Simulation summary

ordered Si0.5Ge0.5 (space group Ama2, No. 40), (1 0 0) face, 3.9 Å film with H-terminated surfaces by PBE0@PBE → calculated band gap 3.49 eV; vs experimental value: Si0.5Ge0.5 (alloy, amorphous): optical gap 1.45 eV (film, hydrogenated a-Si,Ge:H, about 50 at.% Ge, glow discharge, Tauc plot)
ordered Hf0.5Zr0.5W2 (space group F-43m, No. 216) by SevenNet-0 (machine-learned potential) → volume 18.6 Å³/atom
CoFeNi2 (space group Pmmm, No. 47), (1 1 0) face, slab thickness = 6.0 Å by PW91 (remark: doubtful: it includes the strain energy of another functional's geometry) → surface energy 2.29 J/m2
CuAlTe2 (space group I-42d), (110) surface, 10.8 Å film by PBEsol+D3 (remark: doubtful: it includes the strain energy of another functional's geometry) → surface energy 0.57 J/m2